DFT results

According to LDA, Hf_Nb in tetragonal niobium oxide arsenate (space group P4/n) (1 in 4) (remark: doubtful: differences from other cells or methods may come from unequal k-meshes, smearings or other settings) has a largest local magnetic moment (spin contribution) of 0.350 μB.

According to r²SCAN, Sb_Si (site 7 of 11) in monoclinic Si11C3 (space group Cm) (1 in 33) has a ΔE_sub of 1.56 eV.